ZnIn$_{2}$SnO$_{6}$ (#73), (111) facet by DFT (r2SCAN) -> ionization energy 6.39 eV
Mg$_{2}$PN$_{3}$ (100) covered by Li$_{2}$O (111) by r²SCAN+rVV10 -> work of separation 1.01 J/m², shortest distance across 1.93 Å, interface dipole -1.39 eV